Calculated properties

Within ωB97X-D3(BJ), the gas-phase reaction HfCpCl3 + Si(NH2)(OSiH3)3 → Hf(NHSi(OSiH3)3)Cl3 + CpH (second reactant: a molecular model of an amino group on oxide; surface modeled: silicon oxynitride) is found to have a bond length r(Hf–C) (reactant 1, reacting bond) of 2.47 Å, a Hf–C Mayer bond order in the first reactant (reacting bond) of 1.82, a Hirshfeld partial charge on the Hf atom of the first reactant of 0.56 e, a separation between the H and N atoms of the second reactant's reacting bond of 1.01 Å and a BO_Mayer(H–N) of the reacting bond in reactant 2 of 0.93.